DFT results

Within r2SCAN, MgBaSi (Pnma, orthorhombic) is found to have a theoretical least direct gap slope with log volume of -0.96 eV and a hydrostatic bulk modulus of 29.4 GPa.
Within r2SCAN+U, CoV3(PO4)4 (P1) is found to have a theoretical least direct gap slope with log volume of -3.18 eV, a log moment slope with log volume of 0.04 and a hydrostatic bulk modulus of 54.9 GPa.
TiTaO4 (Pc) was studied in r2SCAN+U, where its theoretical least direct gap slope with log volume equals 3.24 eV, its log moment slope with log volume equals 0.14 and its hydrostatic bulk modulus equals 205 GPa.
Nb3LiO8 (C2/c, monoclinic) was studied in r2SCAN, where its theoretical least direct gap slope with log volume equals -1.03 eV and its hydrostatic bulk modulus equals 105 GPa.
Within r2SCAN, AgAl11O17 (Ama2) is found to have a theoretical least direct gap slope with log volume of -5.41 eV and a hydrostatic bulk modulus of 161 GPa.
Within r2SCAN+U, MoYCa2O6 (P21/c, monoclinic) is found to have a theoretical least direct gap slope with log volume of 1.08 eV, a log moment slope with log volume of 0.39 and a hydrostatic bulk modulus of 149 GPa.
CuBi3S5 (C2/m, monoclinic) was studied in r2SCAN, where its theoretical least direct gap slope with log volume equals -2.39 eV and its hydrostatic bulk modulus equals 35.5 GPa.
KSnSb (P63mc) was studied in r2SCAN+rVV10, where its theoretical least direct gap slope with log volume equals -2.45 eV and its hydrostatic bulk modulus equals 25.2 GPa.
GaSrPO (P63mc, hexagonal) was studied in r2SCAN, where its theoretical least direct gap slope with log volume equals -3.74 eV and its hydrostatic bulk modulus equals 72.0 GPa.
Within r2SCAN, Ag2CuPtO4 (P2/m) is found to have a theoretical least direct gap slope with log volume of -4.04 eV, a log moment slope with log volume of -0.60 and a hydrostatic bulk modulus of 135 GPa.
ordered LiIn0.5Ga0.5Te2 (I-4, tetragonal) was studied in r2SCAN+rVV10, where its theoretical least direct gap slope with log volume equals -2.91 eV and its hydrostatic bulk modulus equals 29.4 GPa.
Within r2SCAN+rVV10, Ba2Sb2O2Se3 (C2/m) is found to have a theoretical least direct gap slope with log volume of 0.45 eV and a hydrostatic bulk modulus of 38.8 GPa.
C12H12CuN10O6 (P-1, triclinic) was studied in r2SCAN+rVV10, where its theoretical least direct gap slope with log volume equals 0.64 eV and its hydrostatic bulk modulus equals 16.5 GPa.
Within r2SCAN, VBi2AgO6 (R3, rhombohedral) is found to have a theoretical least direct gap slope with log volume of 1.62 eV and a hydrostatic bulk modulus of 46.0 GPa.
CsSmCdSe3 (Cmcm) was studied in r2SCAN+rVV10 (remark: 4f levels left out), where its theoretical least direct gap slope with log volume equals -0.79 eV and its hydrostatic bulk modulus equals 24.8 GPa.
Within r2SCAN+rVV10, Na2(HPO3F)2·5H2O (C2/c, monoclinic) is found to have a theoretical least direct gap slope with log volume of -2.76 eV and a hydrostatic bulk modulus of 21.2 GPa.
Within r2SCAN+rVV10, ordered W0.75Mo0.25Se2 (P-6m2, hexagonal) is found to have a theoretical least direct gap slope with log volume of -0.89 eV and a hydrostatic bulk modulus of 39.0 GPa.
Within r2SCAN+rVV10, Mo3Se4S2 (P3m1) is found to have a theoretical least direct gap slope with log volume of -1.28 eV and a hydrostatic bulk modulus of 35.0 GPa.
PtBa3Se2 (Immm, orthorhombic) was studied in r2SCAN+rVV10, where its theoretical least direct gap slope with log volume equals 0.67 eV and its hydrostatic bulk modulus equals 40.9 GPa.
Within r2SCAN+U, FeCrTeO6 (P42nm) is found to have a theoretical least direct gap slope with log volume of -0.77 eV, a log moment slope with log volume of 0.17 and a hydrostatic bulk modulus of 210 GPa.
Within r2SCAN+rVV10, Sr2Ba2Sb3 (C2/m, monoclinic) is found to have a theoretical least direct gap slope with log volume of 1.63 eV and a hydrostatic bulk modulus of 27.7 GPa.
Within r2SCAN, WLuO4Cl (P-1, triclinic) is found to have a theoretical least direct gap slope with log volume of -0.72 eV and a hydrostatic bulk modulus of 68.3 GPa.
Within r2SCAN, Pt4ZrHf2Sb4 (I-42m, tetragonal) is found to have a theoretical least direct gap slope with log volume of -0.59 eV and a hydrostatic bulk modulus of 126 GPa.
C16H13ClN2S (P-1, triclinic) was studied in r2SCAN+rVV10, where its theoretical least direct gap slope with log volume equals 0.00 eV and its hydrostatic bulk modulus equals 9.7 GPa.
Cd2Mn3O8 (C2/m) was studied in r2SCAN+U, where its theoretical least direct gap slope with log volume equals -3.30 eV, its log moment slope with log volume equals 0.46 and its hydrostatic bulk modulus equals 156 GPa.
AgSbS2 (Pnma, orthorhombic) was studied in r2SCAN, where its theoretical least direct gap slope with log volume equals -2.72 eV.
Within r2SCAN, Pb3TeO4I2 (Amm2) is found to have a theoretical least direct gap slope with log volume of 0.46 eV and a hydrostatic bulk modulus of 40.9 GPa.
Within r2SCAN+rVV10, MgBaSe2 (Cmcm, orthorhombic) is found to have a theoretical least direct gap slope with log volume of 4.07 eV and a hydrostatic bulk modulus of 42.9 GPa.
Within r2SCAN+rVV10, C14H8CdN4O4 (P21/c) is found to have a theoretical least direct gap slope with log volume of 1.69 eV and a hydrostatic bulk modulus of 23.1 GPa.
PbTe (P63/mmc, hexagonal) was studied in r2SCAN+rVV10, where its theoretical least direct gap slope with log volume equals 2.10 eV and its hydrostatic bulk modulus equals 42.8 GPa. Measurements on PbTe (Fm-3m) find a bulk modulus of 41.1 GPa (303 K).
Within r2SCAN+rVV10, Al2Sn2Se5 (C2/m) is found to have a theoretical least direct gap slope with log volume of 2.30 eV and a hydrostatic bulk modulus of 27.9 GPa.
Within r2SCAN, A-site-ordered perovskite Sn4Cu3SrO12 is found to have a theoretical least direct gap slope with log volume of -6.78 eV, a log moment slope with log volume of 0.05 and a hydrostatic bulk modulus of 199 GPa.